Computed values

HfSSe, 2D sheet, uniaxial strain ε_xx = -1.6%, x ∥ shortest lattice vector / LDA (remark: without LO-TO splitting) / highest Γ-point phonon frequency: 317 cm-1
TaNbO5 in Pm, No. 6 / LDA / theoretical minimum direct band gap: 2.394 eV
Pb2HfTiO6 in Fm-3m, No. 225, (001)-plane biaxial strain: +1.5% / r2SCAN / strain energy: 6.358 meV/atom / avg. in-plane stress (+ = tension): 5.300 GPa
Ag3Zn in Pm-3m, No. 221 / rev-vdW-DF2 (remark: without LO-TO splitting) / highest Γ-point phonon frequency: 168 cm-1